{"compound": "CoPt2Al4", "space_group": "R-3m", "method": "MACE-MPA-0 (machine-learned potential)", "cell volume per atom [Å³ per atom]": 14.9}
{"compound": "rhombohedral MgIn2HfO6", "space_group": "R3", "method": "MACE-MPA-0 (machine-learned potential)", "cell volume per atom [Å³ per atom]": 12.4}